{"formula": "monoclinic BrIMg", "sg": "No. 12", "xc": "r2SCAN+rVV10", "44 component of the elastic stiffness tensor in Voigt notation [GPa]": 17.0, "55 component of the elastic stiffness tensor in Voigt notation [GPa]": 9.4, "66 component of the elastic stiffness tensor in Voigt notation [GPa]": 9.7, "15 component of the elastic stiffness tensor in Voigt notation [GPa]": 1.0, "25 component of the elastic stiffness tensor in Voigt notation [GPa]": -3.9, "35 component of the elastic stiffness tensor in Voigt notation [GPa]": -12.7}
{"formula": "orthorhombic O2Si", "sg": "No. 21", "xc": "DFT-r2SCAN", "44 component of the elastic stiffness tensor in Voigt notation [GPa]": 10.2, "55 component of the elastic stiffness tensor in Voigt notation [GPa]": 44.3, "66 component of the elastic stiffness tensor in Voigt notation [GPa]": 17.6}
{"formula": "triclinic C8H7N3O4", "sg": "No. 2", "xc": "r2SCAN+rVV10", "24 component of the elastic stiffness tensor in Voigt notation [GPa]": -9.2, "25 component of the elastic stiffness tensor in Voigt notation [GPa]": 3.4, "26 component of the elastic stiffness tensor in Voigt notation [GPa]": -8.2, "34 component of the elastic stiffness tensor in Voigt notation [GPa]": -16.2, "35 component of the elastic stiffness tensor in Voigt notation [GPa]": -13.4, "36 component of the elastic stiffness tensor in Voigt notation [GPa]": 2.6}
{"formula": "triclinic C15H16O4S", "sg": "No. 2", "xc": "r2SCAN+rVV10", "44 component of the elastic stiffness tensor in Voigt notation [GPa]": 5.0, "55 component of the elastic stiffness tensor in Voigt notation [GPa]": 6.6, "66 component of the elastic stiffness tensor in Voigt notation [GPa]": 5.2, "14 component of the elastic stiffness tensor in Voigt notation [GPa]": 0.2, "15 component of the elastic stiffness tensor in Voigt notation [GPa]": -1.7, "16 component of the elastic stiffness tensor in Voigt notation [GPa]": -2.0}